{"formula": "L12-ordered CrPt₃", "xc": "r²SCAN", "enthalpy of formation [eV atom⁻¹]": -0.34}
{"formula": "Nd₂YTaN₄(2 0 -1) surface", "sg": "#15", "xc": "r²SCAN", "remark": "on (20−1), N next to Nd, H to N and Nd", "r2SCAN activation energy for dissociation of adsorbed NH₃ [eV]": 0.43, "DFT-r2SCAN transition-state energy for bond cleavage in NH₃ [eV]": -0.28}
{"formula": "Ti₂MoHg", "sg": "#123", "xc": "r2SCAN+rVV10", "enthalpy of formation [eV atom⁻¹]": -0.20}
{"formula": "cubic BZO", "sg": "#221", "case": "neutral O vacancy (VO)", "xc": "r²SCAN", "change in total cell magnetization due to one vacancy [Bohr magnetons]": 0.00}
{"formula": "Rb₂CaO₂", "sg": "#60", "xc": "r²SCAN", "V/N [Å3/atom]": 22.2}
{"formula": "Li₄BaSb₂", "sg": "#166", "xc": "r2SCAN+rVV10", "V/N [Å3/atom]": 24.6}
{"formula": "Ru₃IrGaGe₃(10-14) surface", "sg": "#146", "xc": "r²SCAN", "surface energy σ [J m-2]": 1.93}
{"formula": "Tl₄SiCS₆", "sg": "#2", "xc": "r2SCAN+rVV10", "enthalpy of formation [eV atom⁻¹]": -0.40}